First-principles data

ordered Ba0.5Ca0.5S2 (space group P2/c)
functional: r2SCAN+rVV10
electron effective mass: 0.70 electron masses